First-principles data

Formula, Case, Method, Remark, Result
Al(CH3)3* → Al(CH3)2* + CH3* on Al-terminated θ-CuAl2(001) with 5.5 preadsorbed Cl atoms per nm², 1.46 nm² cell, rev-vdW-DF2, "this method missed its lab check on clean surfaces' barriers; the surface itself rearranges; the layer rearranges into a higher form than its reference, and a lower one may exist", "forward barrier Ea,fwd, referenced to the adsorbed reactant 0.54 eV; apparent activation barrier, referenced to the gas-phase reactant -0.33 eV"
AlN(10-10) with 1 ML NH2 atop surface Al and 1 ML H atop surface N (one per site), "band of the antisymmetric N-H stretch of NH2 bonded to Al (one mode per cell) at the reacting site after the step N-H* + Hf(NEtMe)4 → N-Hf(NEtMe)3* + HNEtMe, 0.9 nm² cell", GGA-PBEsol, the product may have lower forms, average interatomic distance in the bonds that stretch 1.024 angstrom
polar orthorhombic (Pca21) ZrO2 with La on 6.25% of the cation sites and Nb on 6.25% of the cation sites, "stress-free, one quasi-random Zr28La2Nb2O64 cell, single domain, axis 1 the long one and 3 along the polarization as counted from fluorite", GGA-PBEsol, not checked against measurements, "piezoelectric charge constant d33 -3.4 pm/V; piezoelectric charge constant d31 -3.7 pm/V; piezoelectric charge constant d32 -2.5 pm/V; piezoelectric charge constant d15 -3.8 pm/V; piezoelectric charge constant d24 11.2 pm/V; effective d33,f of a film clamped by its substrate, along c -5.45 pm/V"
reaction W(CH3)* + O* → W(CH2)* + OH* on the W(110) surface, -, rev-vdW-DF2, this method puts whole depositions too far uphill, ΔE of reaction with adsorbates at infinite separation 0.88 eV
the gas-phase dissociation AlMe2(NMe2)⁺ → AlMe2 + NMe2⁺, -, ωB97M-V//ωB97X-D3(BJ), "not checked against measurements; a ground state's spin is unsure; the ion is taken intact, though it has a lower isomer", energy change on dissociation at 0 K 5.26 eV
wurtzite zinc oxide, "Bi on the Zn site (Bi(Zn)), charge +1, no free-carrier scattering, 1e20 defects/cm³", r2SCAN + T-matrix and Boltzmann transport, this method missed its lab check on dopants that give free carriers; the defect's scattering is probably a little low; the longest shear waves are probably too slow, average inverse phonon lifetime due to defects at 0.5 THz 0.49 ns⁻¹; average inverse phonon lifetime due to defects at 1 THz 20 ns⁻¹
the reaction Ni(CH2CHCH2)(Cp)* → Ni(Cp)* + CH2CHCH2* on Ni-terminated δ-Ni2Si(100) (axes b < a < c), -, rev-vdW-DF2, this method missed its lab check; the saddle is mainly another motion than the bond's breaking, "forward barrier Ea,fwd, referenced to the adsorbed reactant 0.18 eV; apparent activation barrier, referenced to the gas-phase reactant -3.07 eV"
dehydrated amorphous SiO2 surface exposing strained silicon atoms and bearing 1.4 free OH groups per square nanometer, "Hf atom (in C6H16HfN2; bonded to 2 N, and to 3 O of the surface) of reacted Hf(NEtMe)4 (split into C6H16HfN2 (on O and Si) and 2 × C3H8N (on Si)), coverage 0.69 per nm²", HSE06 ΔSCF on r2SCAN+rVV10 geometries, "not checked against measurements; one small patch, and a learned potential made the glass; the surface is metastable, as it has a lower form; other products may be lower; less sure for a transition metal in a compound", chemical shift of the Hf 4f7/2 binding energy relative to hafnium bonded to 4 nitrogen atoms in gaseous tetrakis(ethylmethylamido)hafnium 1.24 eV
the reaction MoO2(NH3)Cl* → MoO2Cl* + NH3* on Mo/N-terminated β-Mo2N(001), -, harmonic transition-state theory on RPBE//rev-vdW-DF2, the program warned about an electronic state; DFT didn't follow the whole path, base-10 logarithm of the per-site reverse rate constant in s⁻¹ at 300 °C and unit coverages 9.8
gaseous HfPh(OMe)3, name: trimethoxo(phenyl)hafnium, ωB97M-V//ωB97X-D3(BJ), not checked against measurements, vertical ionization energy 8.55 eV; adiabatic ionization energy (AIE) including structural rearrangement of the cation 7.86 eV
the gas-phase reaction AlH2(nPr) → AlH + C3H8, -, r2SCAN-D4//PBE0-D3(BJ), not checked against measurements, reaction enthalpy at 298 K 123.6 kJ mol⁻¹
amorphous In-Ga-Zn oxide (In:Ga:Zn = 2:1:2), O atom (of those within 4 Å) whose 1s level changes most at an O vacancy (charge 0), LAK with a full core hole on r2SCAN geometries, such values missed their lab check; a learned potential made the glass; some sites may ionize in a larger cell, "O K-edge XAS centroid (528–548 eV, 1 eV broadening, calibrated to the measured ZnO peak, averaged over 16 sites) 538.54 eV; O K-edge XANES centroid energy (min. of 16 sites, range 528–548 eV, broadening 1 eV, calibrated to the expt. ZnO peak) 538.08 eV; highest of 16 site-resolved oxygen K-edge absorption centroids (taken from 528 to 548 eV, spectra broadened by 1 eV and calibrated to the experimental ZnO peak) 539.14 eV; O K-edge centroid scatter (1σ, 16 sites) 0.29 eV; normalized first moment of the O K-edge XAS (528 to 548 eV, 1 eV broadening, aligned to the measured ZnO peak), averaged across the 4 sites with bonds to 2 Ga and 1 Zn 538.69 eV; normalized first moment of the O K-edge XAS (528 to 548 eV, 1 eV broadening, aligned to the measured ZnO peak), averaged across the 4 sites with bonds to 2 In and 2 Zn 538.45 eV"
pristine NiO(100), "recoil ejection of O from the surface, kick along the outward normal to the O atom, which has 5 O-Ni bonds to the surface and is outermost, 1.38 nm² cell at 0 K", r2SCAN molecular dynamics, "not checked against measurements; from the kinematics of one elastic head-on hit from behind, so not a sputtering threshold", E_min for He ions to deliver the threshold recoil 11.3 eV; E_min for Ne ions to deliver the threshold recoil 7.36 eV; E_min for Ar ions to deliver the threshold recoil 8.90 eV; E_min for Kr ions to deliver the threshold recoil 13.5 eV; E_min for Xe ions to deliver the threshold recoil 18.8 eV; lowest primary electron energy able to impart the threshold recoil 50.5 keV
bare C54-TiSi2(001), "surface Si atom (bonded to 3 Si and 4 Ti, and to C of the adsorbate; 0.1 Å above the adsorbate-free surface's top heavy atom) beside intact adsorbed hexafluoroacetylacetone (enol), coverage 0.64 per nm²", PBEsol ΔSCF on r2SCAN+rVV10 geometries, "its lab check passed, but had no case like this; the thin slab distorts; the surface is metastable, as it has a lower form", silicon 2p3/2 electron binding energy below the Fermi level after calibration against a single experimental peak 99.68 eV; XPS chemical shift of Si 2p3/2 from the substrate component 0.52 eV
reaction CoCp(CO)2* + H* → Co(CO)2* + CpH* on Co(0001), -, harmonic transition-state theory on optB88-vdW//rev-vdW-DF2, "the same calculation in rev-vdW-DF2 missed its lab check on barriers; only an estimate, as no saddle converged", "log₁₀(k1/s⁻¹), forward step, per site with θ = 1 for each adsorbed reactant, T = 200 °C -10.5; log₁₀(k1/s⁻¹), forward step, per site with θ = 1 for each adsorbed reactant, T = 300 °C -6.3; log₁₀(k1/s⁻¹), forward step, per site with θ = 1 for each adsorbed reactant, T = 400 °C -3.4; base-10 logarithm of the per-site reverse rate constant in s⁻¹ at 300 °C and unit coverages -2.1"
a free-standing (010) film of 3 cation layers cut from β (C2/m) Ga2O3, "indexed on a 12.2 × 3.0 × 5.8 Å cell, bare", r2SCAN+rVV10, "this method missed its lab check; the film left that phase as it relaxed, and what it became depends on the search", "interlayer relaxation between cation layers 1 and 2 relative to the bulk (numbered from the surface, averaged over both faces) 1.2 %"
lanthanum-doped wurtzite AlN (4.17% of cation sites), "stress-free, one quasi-random Al46La2N48 cell, single domain", r2SCAN+rVV10, -, frozen-ion piezoelectric constant e33 -0.49 C/m²; internal-strain term of e33 2.04 C/m²; clamped-ion elastic constant C33 452 GPa
amorphous InGaZnO4 of low density (5.24 g/cm³), "O atom (bonded to 2 Ga and 2 Zn; to 2 Ga and 1 Zn without the defect; 2.75 Å from the defect) at an O vacancy holding two H (charge +2; as one H on metal and a hydroxyl; the missing O was bonded to 2 In and 2 Zn; nearest metals In at 2.0 Å, In at 2.2 Å, Zn at 2.2 Å, Zn at 2.3 Å and Ga at 3.4 Å)", LAK on r2SCAN geometries, such values missed their lab check; a learned potential made the glass, NQCC C_Q for ¹⁷O 3.20 MHz
conversion of adsorbed MoO2Br2 and adsorbed SiH3 into adsorbed MoO2Br and adsorbed SiH3Br on Si-terminated tetragonal MoSi2(112), -, harmonic transition-state theory on rev-vdW-DF2, this method missed its lab check on barriers, "log₁₀(k1/s⁻¹), forward step, per site with θ = 1 for each adsorbed reactant, T = 200 °C 0.8; log₁₀(k1/s⁻¹), forward step, per site with θ = 1 for each adsorbed reactant, T = 300 °C 2.7; log₁₀(k1/s⁻¹), forward step, per site with θ = 1 for each adsorbed reactant, T = 400 °C 4.1"
gas-phase dissociative ionization e⁻ + AlCl(NMe2) → AlCl + NMe2⁺ + 2 e⁻, -, PBE0-D3(BJ)//ωB97X-D3(BJ), "not checked against measurements; a ground state's spin is unsure; the ion is taken intact, though it has a lower isomer", "Eth (thermochemical, 0 K) 10.61 eV"
amorphous indium gallium zinc oxide with an atomic ratio of In:Ga:Zn = 5:1:3, "O atom (bonded to 2 In, 1 Ga and 1 Zn; 3.60 Å from the defect) at an O vacancy (charge 0; the missing O was bonded to 3 In and 1 Zn; nearest metals In at 1.7 Å, In at 1.8 Å, In at 2.7 Å, Zn at 2.7 Å and In at 3.6 Å)", r²SCAN, such values missed their lab check; a learned potential made the glass, NQCC C_Q for ¹⁷O 1.72 MHz; EFG asymmetry parameter η 0.44
"van der Waals stack of 5 MoS2 sheets in the order AbA, BaB, AcA, BaB, AbA", "sites lettered from the bottom, anions in capitals", r2SCAN+rVV10, -, perpendicular separation of neighbouring atomic planes across the gap between layers 1 and 2 from the bottom 3.120 angstrom; perpendicular separation of neighbouring atomic planes across the gap between layers 2 and 3 from the bottom 3.090 angstrom; perpendicular separation of neighbouring atomic planes across the gap between layers 3 and 4 from the bottom 3.090 angstrom; perpendicular separation of neighbouring atomic planes across the gap between layers 4 and 5 from the bottom 3.120 angstrom
the gas-phase addition MoO2Cl2 + HCHO → Mo(HCOO)(OH)Cl2, -, ωB97M-V//ωB97X-D3(BJ), not checked against measurements, enthalpy change at 298 K from the separated reactants to the singlet activated complex of step 1 of 2 70.2 kJ mol⁻¹
gas-phase ligand exchange Al(CH3CH(CH3)O)(CH3)2 + SiH3N(CH3)2 → Al(N(CH3)2)(CH3)2 + SiH3OCH(CH3)2, -, PBE0-D3(BJ)//ωB97X-D3(BJ), not checked against measurements, enthalpy of reaction at 298 K 6.4 kJ mol⁻¹